{"formula": "amorphous SiO2 with 4.1 OH per nm²", "case": "reaction O-[C6H15Si]* + MoCl5 → O-MoCl4* + [C6H15Si]Cl at a full inhibitor layer of butyl(dimethylamino)dimethylsilane (bound by SiMe2(nBu)(NMe2) + H* → SiC6H15* + C2H7N; 2.1 per nm²), less one molecule per cell,, 1.45 nm² cell", "xc": "r2SCAN+rVV10", "remark": "not checked against measurements; one patch of a glass that a learned potential made; the slab has a lower form", "apparent activation energy relative to the separated reactants [eV]": 1.39, "activation energy E_a referenced to the adsorbed state [eV]": 2.06, "energy change of reaction from isolated reactants to adsorbed products [eV]": 0.04, "reaction energy from the separated reactants to the separated products [eV]": 0.17}
{"formula": "monoclinic HfO2", "sg": "P21/c", "case": "C on O's site next to N on O's site, in its lowest form at each charge", "xc": "r2SCAN", "remark": "not checked against measurements", "lowest of the three principal elastic dipole components, charge +1, Fermi level pinned to the VBM (positive = lattice dilation) [eV]": -5.0, "second-largest principal value of the elastic dipole tensor P_ij at q = +1 with the Fermi level at the valence band edge (positive sign for expansion) [eV]": 2.4, "maximum eigenvalue of the elastic dipole tensor P_ij for q = +1 and E_F = E_VBM (positive = expansive) [eV]": 4.5}
{"formula": "InGaZnO₄ in the amorphous state", "case": "O atom (bonded to 1 In, 1 Ga and 2 Zn; 3.26 Å from the defect) at an O vacancy holding one H (charge -1; as H on metal; the missing O was bonded to 2 Ga and 2 Zn; nearest metals Zn at 2.0 Å, Ga at 2.0 Å, Zn at 2.0 Å, Ga at 2.4 Å and Zn at 3.3 Å)", "xc": "r2SCAN", "remark": "such values missed their lab check; a learned potential made the glass; metals trap two of the electrons, and in HSE06 such forms are almost never as stable as charge +1", "C_Q(¹⁷O) [MHz]": -2.22, "EFG asymmetry parameter η": 0.61}
{"formula": "SiC", "sg": "P6₃mc", "case": "substitutional In on the Si site at the (4,1) stacking fault on the (0001) plane, 4H polytype, Zhdanov numbers counted towards the Si face, charge -1, relative to its hexagonal site in the bulk on the polar fault's lower-energy side", "xc": "PBEsol on rescaled r2SCAN geometries (VASP)", "remark": "not checked against measurements; uncertain by about 0.005 eV from the potential step across the fault", "site energy ΔE in a cubic stacking environment, 0.3 Å from the centre of the planar defect towards the cation-terminated face [eV]": 0.025, "relative energy of the site in a cubic-stacked layer 2.2 Å from the fault centre towards the anion-terminated face [eV]": 0.095, "relative energy of the site with local hexagonal stacking 2.8 Å from the fault midplane on the cation-face side [eV]": -0.067}
{"formula": "(431) twin boundary in θ-CuAl2", "xc": "PBEsol + Landauer transport", "remark": "the same calculation in r2SCAN missed its lab check on pure metals' clean boundaries; may include another fault beside the boundary", "specific resistance [fΩ m²]": 1.22, "⟨R⟩, average electron reflection probability [%]": 53.6, "Landauer G/A [×10¹⁵ S/m²]": 0.4412}
{"formula": "adsorbate-free Si(100) with buckled Si-Si dimers in a p(2×2) arrangement", "case": "N atom (bonded to 3 Si of the surface) of reacted NF3 (split into N (on Si) and 3 × F (on Si)), coverage 0.85 per nm²", "xc": "r2SCAN on r2SCAN+rVV10 geometries", "remark": "other products may be lower", "Bader atomic charge q(N) in the electronic ground state [e]": -2.25, "N Bader charge (core-hole state, incl. hole charge) [e]": -1.73, "screening electrons gained by the adsorbate with the core hole (Bader count, which overstates charge transfer)": 0.41}
{"formula": "reactant complex of the gas-phase ligand exchange Mo(N(CH3)2)4 + Al(CH3)2Cl → Mo(N(CH3)2)3Cl + Al(N(CH3)2)(CH3)2", "case": "singlet", "xc": "r2SCAN-D4//ωB97X-D3(BJ) (ωB97X-V for some structures)", "remark": "not checked against measurements", "ΔH(298 K) relative to separated reactants [kJ/mol]": -125.7}
{"formula": "a-SiOCN (11 at.% H, Si₄₀O₄₀N₁₈C₁₀H₁₄ supercell)", "case": "one CO2 molecule, at one cell's lowest site, centred 2.93 Å from the nearest atom of the undisturbed glass, closest contact O to H 2.40 Å, at rest", "xc": "r2SCAN+rVV10", "remark": "the glass is a bond-switching model; for the intact gas, which may also react with the glass", "net charge of the molecule from Bader analysis [e]": -0.02, "internuclear distance of the longest bond in the molecule [angstrom]": 1.171, "maximum atomic displacement of the glass [angstrom]": 0.07, "strain energy stored in the glass [eV]": 0.01}
{"formula": "Y-doped, O-deficient tetragonal Hf₀.₅Zr₀.₅O₂ (P42/nmc) with Y on 6.25% of cation sites and compensating vacancies on 1.56% of O sites", "case": "clamped to the polar phase's (111) plane at -2% biaxial strain, in its own lowest orientation, one quasi-random Hf15Zr15Y2O63 cell", "xc": "r2SCAN", "remark": "not checked against measurements; the tetragonal cell is distorted, and is tetragonal only on average", "smallest of the three pseudocubic lattice parameters [angstrom]": 5.095, "intermediate pseudocubic lattice parameter [angstrom]": 5.099, "longest pseudocubic axis [angstrom]": 5.229}
{"formula": "V_O defect in the interface region of a-HfO₂ on a-InGa₃Zn₂O₈", "case": "4.1 Å into the amorphous InGa3Zn2O8 from interface 1, at a site bonded to 1 Ga + 2 In", "xc": "HSE06", "remark": "one site in one model; shallow levels aren't counted; a nearby site is lower; a lower structure may be missing", "stable charge state across the a-InGa₃Zn₂O₈ band gap [e]": 2}
{"formula": "reactant complex of the gas-phase reaction Ru(C2H5)Cp(CO)2 + Si(OH)(NH2)3 → Ru(OSi(NH2)3)(C2H5)(CO)2 + CpH", "case": "singlet; second reactant: a molecular model of a silanol on nitride; surface modeled: silicon nitride", "xc": "PW6B95-D3(BJ)//ωB97X-D3(BJ)", "remark": "not checked against measurements", "ΔH(298 K) relative to separated reactants [kJ/mol]": -25.0}
{"formula": "monoclinic (P21/c) HfO2 with Mg on 9.38% of the cation sites and compensating vacancies on 4.69% of the O sites", "case": "stress-free, one quasi-random Hf29Mg3O61 cell", "xc": "r2SCAN+rVV10", "remark": "not checked against measurements", "total energy difference with respect to the polar Pca2_1 polymorph [meV per formula unit]": -35.8}
{"formula": "solid Fe(C5H4Me)2", "case": "molecular crystal, space group P21/c, 4 formula units per primitive cell", "xc": "PBE0-D4//rev-vdW-DF2", "remark": "the same calculation in rev-vdW-DF2 missed its lab check on differences between like compounds", "vibrationless sublimation energy Δ_subE at 0 K [kJ/mol]": 81.8, "ΔH_subl at 298 K (est., static energy less 2RT) [kJ/mol]": 76.9, "D4 dispersion correction to the static sublimation energy [kJ/mol]": 87.8}
{"formula": "Hf2Co", "sg": "Fd-3m", "case": "r2SCAN structure", "xc": "HSE06 + Boltzmann transport with a constant mean free path", "remark": "not checked against measurements", "three-axis average of the transverse orbital MR at a field-mean free path product of 100 T nm [%]": 2.1, "three-axis average of the transverse orbital MR at a field-mean free path product of 1000 T nm [%]": 48, "three-axis-averaged longitudinal orbital magnetoresistance at Bλ = 100 T·nm [%]": 0.42, "three-axis-averaged longitudinal orbital magnetoresistance at Bλ = 1000 T·nm [%]": 4.5}
{"formula": "isolated neutral Na–Ta atom pair", "case": "lowest electronic state found, relative to the separate atoms", "xc": "scalar-relativistic ωB97M-V", "remark": "not checked against measurements; lacks spin-orbit coupling, which matters here", "interaction energy ΔE_int at 1.5 Å [eV]": 12.53, "interaction energy ΔE_int at 1.6 Å [eV]": 8.670, "interaction energy ΔE_int at 1.8 Å [eV]": 4.392, "interaction energy ΔE_int at 2 Å [eV]": 2.287, "interaction energy ΔE_int at 2.2 Å [eV]": 0.911, "interaction energy ΔE_int at 2.4 Å [eV]": 0.132}
{"formula": "bare Mo(110) surface", "case": "reaction GaMe3 → GaMe2* + Me* (GaMe3 = trimethylgallium) at a full inhibitor layer of (dimethylamino)trimethylsilane (bound by SiMe3(NMe2) → SiC5H14N* + ½ H2; 2.0 per nm²), less one molecule per cell,, 1.54 nm² cell", "xc": "rev-vdW-DF2//r2SCAN+rVV10", "remark": "not checked against measurements; from a constrained structure, not a true saddle; the true top may be higher", "apparent activation energy relative to the separated reactants [eV]": -1.39, "activation energy E_a referenced to the adsorbed state [eV]": 0.27}
{"formula": "amorphous Si₃N₄ with 4.3×10¹⁴ cm⁻² NH₂ and 4.3×10¹⁴ cm⁻² NH", "case": "tricarbonyl(trimethylenemethane)ruthenium adsorbed on a full inhibitor layer of butanoic acid (bound by nPrCOOH + NH2* → C4H7O2* + NH3; 4.3 per nm²), less one molecule per cell,, 1.16 nm² cell", "xc": "rev-vdW-DF2//r2SCAN+rVV10", "remark": "not checked against measurements; one patch of a glass that a learned potential made; the slab has a lower form", "adsorption energy for molecular (undissociated) adsorption, negative if favorable [eV]": -0.54}
{"formula": "bare Ru(0001)", "case": "reaction Hf(OiPr)4 → C12H27HfO4* + H* (by C-H scission; Hf(OiPr)4 = tetraisopropoxohafnium), 1.57 nm² cell, gas at 10 Pa", "xc": "transition-state theory on rev-vdW-DF2//r2SCAN+rVV10", "remark": "this method missed its lab check on sticking probabilities; with estimated vibrations", "Arrhenius activation energy of the reaction from the adsorbed state at 250 °C [eV]": 0.57, "log10 of the forward rate constant from the adsorbed state (s⁻¹) at 250 °C": 8.3, "log10(k_rev/s⁻¹) at 250 °C": 5.6, "log10 of the reaction probability per surface collision at 250 °C": 0.0}
{"formula": "Al-Li compound Al₃Li", "sg": "Pm3̄m", "case": "random substitution of lithium by aluminum, 5.8 per 100 lattice sites, or 23% of the Li sites", "xc": "LDA on PBEsol geometries", "Fermi-level DOS per atom [states/(eV atom)]": 0.36}
{"formula": "gaseous Cu(nacnac)(NH3)", "case": "name: ammine(N,N'-dimethyl-2,4-pentanediiminato)copper", "xc": "ωB97X-D3(BJ)", "ZPVE [eV]": 6.311}
{"formula": "gallium nitride (GaN)", "case": "(v_Ga + F_N) complex, charge -1, atom: Ga with 3 N at 1.89 to 1.91 Å and 1 F at 2.06 Å, 2.1 Å from the defect", "xc": "r2SCAN", "ground-state q_Bader(Ga) [e]": 1.65, "Ga Bader charge variation ΔQ with respect to the perfect lattice [e]": 0.04}
{"formula": "monoclinic (P21/c) Hf0.5Zr0.5O2 with Ge on 6.25% of the cation sites", "case": "clamped to the polar phase's (111) plane at +1% biaxial strain, in its own lowest orientation, one quasi-random Hf15Zr15Ge2O64 cell", "xc": "r2SCAN", "remark": "not checked against measurements; the monoclinic phase is strongly distorted", "orientationally averaged static dielectric constant, clamped cell": 31.9, "clamped static ε_⊥, with the long axis at approx. 55° and the twofold axis at approx. 55° to the film normal and the normal within its acute angle": 24.8, "one third of the trace of the optical dielectric tensor": 4.67, "lowest principal clamped static permittivity ε^S": 18.0, "intermediate principal value of the clamped static dielectric tensor": 28.8, "largest principal static relative permittivity ε^S": 48.9}
{"formula": "gaseous FeOF", "case": "name: fluorooxoiron", "xc": "PBE0-D3(BJ)//ωB97X-D3(BJ)", "remark": "not checked against measurements", "vertical detachment energy of the anion [eV]": 2.45}
{"formula": "bare Cu(111) surface", "case": "reaction HfCp(NMe2)3 → Hf(C5H5)(NMe2)2* + NMe2* (HfCp(NMe2)3 = (cyclopentadienyl)tris(dimethylamido)hafnium) at a full inhibitor layer of 3-hexyne (bound by hexyne → C6H9* + ½ H2; 2.7 per nm²), 1.48 nm² cell, gas at 10 Pa", "xc": "transition-state theory on optB88-vdW//r2SCAN+rVV10", "remark": "not checked against measurements; from a constrained structure, not a true saddle; the final products' energy is unknown; with estimated vibrations", "common logarithm of the net per-site reaction rate in s⁻¹ at 150 °C, competition from other reactions ignored": -27.6, "common logarithm of the net per-site reaction rate in s⁻¹ at 250 °C, competition from other reactions ignored": -23.4, "common logarithm of the net per-site reaction rate in s⁻¹ at 350 °C, competition from other reactions ignored": -20.5}